DFT results

| Crystal | Symmetry | System | Theory | Remark | Result |
|---|---|---|---|---|---|
| Ru(EtCp) adsorbed on Ru(10-15) precovered with 11.8 O per nm² | - | 1.35 nm² cell | RPBE//rev-vdW-DF2 | the same calculation in rev-vdW-DF2 missed its lab check on clean surfaces; an adsorbate's ring lies on the surface, and has nearly left its metal; the search may have missed a lower arrangement of the layer; it binds differently on the clean surface | ΔE<sub>ads</sub> relative to the clean surface (positive = weaker adsorption) 1.15 eV |
| α-cristobalite SiO<sub>2</sub>(101) surface with 4.9 single silanol groups/nm² | - | reaction O-SiHCl2* + OH → O-SiCl2(OH)* + H (ligand's substitution by a radical; following O-H* + SiHCl3 → O-SiHCl2* + HCl; the grafted Si is bonded to one O of the surface), 1.63 nm² cell | r2SCAN+rVV10 | - | pre-reaction HOMO level of the slab relative to E<sub>vac</sub> -8.08 eV; slab ε<sub>LUMO</sub> referenced to the vacuum level (before reaction) -1.37 eV; highest occupied level of the slab relative to the vacuum level after the reaction and removal of any gaseous product -8.36 eV; E<sub>LUMO</sub> of the reacted slab vs. vacuum (any gas-phase product removed) -1.69 eV |
| aqueous In(OH)<sub>2</sub>(H<sub>2</sub>O)-AsH<sub>2</sub> + HF reaction (In–As cleavage, InAs cluster model) | - | 6 further explicit waters, etchant at 1 mol/L, a path on which the metal first binds the new group | PBE0-D3(BJ)/SMD//B3LYP-D4 | this method missed its lab check; the change with temperature is unreliable; the metal has fewer neighbors than in many solids, so may react far more easily than its film; the metal may hold too few waters; ωB97M-V's barriers on metals are below measured ones | log10(k<sub>Eyring</sub>/s⁻¹) per bond at 80 °C with 1 mol/L etchant 0.2 |
| CH<sub>3</sub>CH(CH<sub>3</sub>)NCHCHNC(CH<sub>3</sub>)CH<sub>3</sub>* + O* → CH<sub>3</sub>CH(CH<sub>3</sub>)NCHCNC(CH<sub>3</sub>)CH<sub>3</sub>* + OH* step on the (111) surface of Ni | - | - | harmonic transition-state theory on r2SCAN+rVV10//rev-vdW-DF2 | the same calculation in rev-vdW-DF2 missed its lab check on barriers | common logarithm of the rate constant of the forward reaction in s⁻¹ per site, at 200 °C and unit coverages 5.6; common logarithm of the rate constant of the forward reaction in s⁻¹ per site, at 300 °C and unit coverages 7.0; common logarithm of the rate constant of the forward reaction in s⁻¹ per site, at 400 °C and unit coverages 8.0; common logarithm of the rate constant of the back reaction in s⁻¹ per site, at 300 °C and unit coverages 4.7 |
| otherwise clean Ge<sub>0.875</sub>Sn<sub>0.125</sub>(001)-(2×1) strained to the Ge lattice constant (−1.9%) | - | reaction Cl* + H* → HCl(g) (recombinative desorption) at neighbouring atoms of two dimers in one row (Ge-Cl and Ge-H), 2.56 nm² cell | r2SCAN+rVV10 | not checked against measurements; a state with two lone dangling bonds may have a lower, spin-polarized form; one random arrangement of the alloy | ΔE to the non-interacting products (reaction energy) 1.81 eV; ΔE<sub>rxn</sub> (adsorbed products, before desorption) 1.51 eV; E<sub>des</sub> (product) 0.30 eV |
| amorphous phase of In-Ga-Zn-O with 1:4:1 cation stoichiometry | - | O atom (bonded to 1 In and 2 Ga; 2.87 Å from the defect) at an O vacancy holding one H (charge -1; as H on metal; the missing O was bonded to 1 In, 2 Ga and 1 Zn; nearest metals Zn at 2.1 Å, In at 2.2 Å, Ga at 2.2 Å, Ga at 2.8 Å and Zn at 3.1 Å) | r2SCAN meta-GGA | such values missed their lab check; a learned potential made the glass; it may ionize in a larger cell; metals trap two of the electrons, and in HSE06 such forms are almost never as stable as charge +1 | ¹⁷O quadrupole coupling C_Q (eQV_zz/h) 3.67 MHz; η (EFG) 0.78 |
| parallel bilayer of CdCl2 on GaSe midway between AbbA BcA and AbbA CaB stacking | - | sites lettered from the bottom, anions in capitals, strained to a common lattice | r2SCAN+rVV10 | not checked against measurements | total energy with respect to AbbA BcA stacking 12.39 meV per unit cell; vertical separation between the closest atomic planes of neighboring layers 3.280 Å; electrostatic potential jump from the vacuum below to the vacuum above 47.4 mV |
| cubic Y2O3 | Ia-3 | Ca on Y's site next to F on O's site, in its lowest form at each charge | HSEsol | not checked against measurements | defect relaxation volume in charge state -1 at E<sub>F</sub> = E<sub>VBM</sub> 4.8 Å3; ΔV<sub>rel</sub> (q = -1, E<sub>F</sub> = E<sub>C</sub>) 0.5 Å3 |